orthorhombic RhSr3O5 (space group No. 71) by PET-OMat, harmonic, on a structure that the potential relaxed and DFT didn't -> lowest optical phonon at Γ (negative if imaginary) by a learned potential -37 cm⁻¹, highest phonon at Γ without the LO shift by a learned potential 715 cm⁻¹, lowest phonon among the waves that double the cell (negative if imaginary) by a learned potential -169 cm⁻¹, most imaginary phonon (negative, or 0 if there is none) by a learned potential -169 cm⁻¹, top of the phonon spectrum by a learned potential 780 cm⁻¹
cubic GaB (space group No. 204) by PET-MAD, harmonic, on a structure that the potential relaxed and DFT didn't -> lowest optical phonon at Γ (negative if imaginary) by a learned potential 69 cm⁻¹, highest phonon at Γ without the LO shift by a learned potential 938 cm⁻¹, lowest phonon among the waves that double the cell (negative if imaginary) by a learned potential 32 cm⁻¹, most imaginary phonon (negative, or 0 if there is none) by a learned potential 0 cm⁻¹, top of the phonon spectrum by a learned potential 938 cm⁻¹, mean phonon frequency by a learned potential 411 cm⁻¹
YHfSnN3 (space group Pnma) by PET-MAD, harmonic, on a structure that the potential relaxed and DFT didn't -> lowest optical phonon at Γ (negative if imaginary) by a learned potential 13 cm⁻¹, highest phonon at Γ without the LO shift by a learned potential 636 cm⁻¹, lowest phonon among the waves that double the cell (negative if imaginary) by a learned potential 9 cm⁻¹, most imaginary phonon (negative, or 0 if there is none) by a learned potential 0 cm⁻¹, top of the phonon spectrum by a learned potential 654 cm⁻¹, mean phonon frequency by a learned potential 307 cm⁻¹
monoclinic AlSi3N5 (space group No. 11) by PET-MAD, harmonic, on a structure that the potential relaxed and DFT didn't -> lowest optical phonon at Γ (negative if imaginary) by a learned potential 48 cm⁻¹, highest phonon at Γ without the LO shift by a learned potential 1070 cm⁻¹, lowest phonon among the waves that double the cell (negative if imaginary) by a learned potential 24 cm⁻¹, most imaginary phonon (negative, or 0 if there is none) by a learned potential 0 cm⁻¹, top of the phonon spectrum by a learned potential 1096 cm⁻¹, mean phonon frequency by a learned potential 590 cm⁻¹
MgZnBeO3 (space group Cc) by PET-MAD, harmonic, on a structure that the potential relaxed and DFT didn't -> lowest optical phonon at Γ (negative if imaginary) by a learned potential 96 cm⁻¹, highest phonon at Γ without the LO shift by a learned potential 825 cm⁻¹, lowest phonon among the waves that double the cell (negative if imaginary) by a learned potential 72 cm⁻¹, most imaginary phonon (negative, or 0 if there is none) by a learned potential 0 cm⁻¹, top of the phonon spectrum by a learned potential 874 cm⁻¹, mean phonon frequency by a learned potential 438 cm⁻¹
hexagonal Y2Si (space group No. 189) by PET-OMat, harmonic, on a structure that the potential relaxed and DFT didn't -> lowest optical phonon at Γ (negative if imaginary) by a learned potential 77 cm⁻¹, highest phonon at Γ without the LO shift by a learned potential 292 cm⁻¹, lowest phonon among the waves that double the cell (negative if imaginary) by a learned potential 57 cm⁻¹, most imaginary phonon (negative, or 0 if there is none) by a learned potential 0 cm⁻¹, top of the phonon spectrum by a learned potential 292 cm⁻¹, mean phonon frequency by a learned potential 150 cm⁻¹
tetragonal ZnCr3B (space group No. 115) by PET-OMat, harmonic, on a structure that the potential relaxed and DFT didn't -> lowest optical phonon at Γ (negative if imaginary) by a learned potential -5 cm⁻¹, highest phonon at Γ without the LO shift by a learned potential 875 cm⁻¹, lowest phonon among the waves that double the cell (negative if imaginary) by a learned potential -4 cm⁻¹, top of the phonon spectrum by a learned potential 881 cm⁻¹
monoclinic Hf2PdO5 (space group No. 5) by PET-MAD, harmonic, on a structure that the potential relaxed and DFT didn't -> lowest optical phonon at Γ (negative if imaginary) by a learned potential 29 cm⁻¹, highest phonon at Γ without the LO shift by a learned potential 779 cm⁻¹, lowest phonon among the waves that double the cell (negative if imaginary) by a learned potential 11 cm⁻¹, most imaginary phonon (negative, or 0 if there is none) by a learned potential 0 cm⁻¹, top of the phonon spectrum by a learned potential 786 cm⁻¹, mean phonon frequency by a learned potential 356 cm⁻¹
monoclinic Sn4Al2Ru (space group No. 5) by PET-MAD, harmonic, on a structure that the potential relaxed and DFT didn't -> lowest optical phonon at Γ (negative if imaginary) by a learned potential 16 cm⁻¹, highest phonon at Γ without the LO shift by a learned potential 431 cm⁻¹, lowest phonon among the waves that double the cell (negative if imaginary) by a learned potential 8 cm⁻¹, most imaginary phonon (negative, or 0 if there is none) by a learned potential 0 cm⁻¹, top of the phonon spectrum by a learned potential 431 cm⁻¹, mean phonon frequency by a learned potential 176 cm⁻¹
ScCoNi3As4 (space group P3m1) by PET-OMat, harmonic, on a structure that the potential relaxed and DFT didn't -> lowest optical phonon at Γ (negative if imaginary) by a learned potential 9 cm⁻¹, highest phonon at Γ without the LO shift by a learned potential 352 cm⁻¹, lowest phonon among the waves that double the cell (negative if imaginary) by a learned potential -106 cm⁻¹, most imaginary phonon (negative, or 0 if there is none) by a learned potential -106 cm⁻¹, top of the phonon spectrum by a learned potential 375 cm⁻¹
Cu3SiTe (space group Cmcm) by PET-MAD, harmonic, on a structure that the potential relaxed and DFT didn't -> lowest optical phonon at Γ (negative if imaginary) by a learned potential -41 cm⁻¹, highest phonon at Γ without the LO shift by a learned potential 304 cm⁻¹, lowest phonon among the waves that double the cell (negative if imaginary) by a learned potential -42 cm⁻¹, most imaginary phonon (negative, or 0 if there is none) by a learned potential -42 cm⁻¹, top of the phonon spectrum by a learned potential 304 cm⁻¹
cubic Cu5Ir3 (space group No. 213) by PET-MAD, harmonic, on a structure that the potential relaxed and DFT didn't -> lowest optical phonon at Γ (negative if imaginary) by a learned potential 79 cm⁻¹, highest phonon at Γ without the LO shift by a learned potential 247 cm⁻¹, lowest phonon among the waves that double the cell (negative if imaginary) by a learned potential 53 cm⁻¹, most imaginary phonon (negative, or 0 if there is none) by a learned potential 0 cm⁻¹, top of the phonon spectrum by a learned potential 247 cm⁻¹, mean phonon frequency by a learned potential 154 cm⁻¹
monoclinic Sn2MgBaSe6 (space group No. 15) by PET-MAD, harmonic, on a structure that the potential relaxed and DFT didn't -> lowest optical phonon at Γ (negative if imaginary) by a learned potential 33 cm⁻¹, highest phonon at Γ without the LO shift by a learned potential 261 cm⁻¹, lowest phonon among the waves that double the cell (negative if imaginary) by a learned potential 26 cm⁻¹, most imaginary phonon (negative, or 0 if there is none) by a learned potential 0 cm⁻¹, top of the phonon spectrum by a learned potential 275 cm⁻¹, mean phonon frequency by a learned potential 132 cm⁻¹
Pd8Si (space group Cmmm) by PET-MAD, harmonic, on a structure that the potential relaxed and DFT didn't -> lowest optical phonon at Γ (negative if imaginary) by a learned potential 66 cm⁻¹, highest phonon at Γ without the LO shift by a learned potential 362 cm⁻¹, lowest phonon among the waves that double the cell (negative if imaginary) by a learned potential -24 cm⁻¹, most imaginary phonon (negative, or 0 if there is none) by a learned potential -24 cm⁻¹, top of the phonon spectrum by a learned potential 364 cm⁻¹
tetragonal AgIr (space group No. 129) by PET-MAD, harmonic, on a structure that the potential relaxed and DFT didn't -> lowest optical phonon at Γ (negative if imaginary) by a learned potential 4 cm⁻¹, highest phonon at Γ without the LO shift by a learned potential 192 cm⁻¹, lowest phonon among the waves that double the cell (negative if imaginary) by a learned potential 1 cm⁻¹, most imaginary phonon (negative, or 0 if there is none) by a learned potential 0 cm⁻¹, top of the phonon spectrum by a learned potential 195 cm⁻¹, mean phonon frequency by a learned potential 115 cm⁻¹
monoclinic Cr2PbBaO5 (space group No. 3) by PET-OMat, harmonic, on a structure that the potential relaxed and DFT didn't -> lowest optical phonon at Γ (negative if imaginary) by a learned potential 12 cm⁻¹, highest phonon at Γ without the LO shift by a learned potential 610 cm⁻¹, lowest phonon among the waves that double the cell (negative if imaginary) by a learned potential 5 cm⁻¹, most imaginary phonon (negative, or 0 if there is none) by a learned potential 0 cm⁻¹, top of the phonon spectrum by a learned potential 623 cm⁻¹, mean phonon frequency by a learned potential 315 cm⁻¹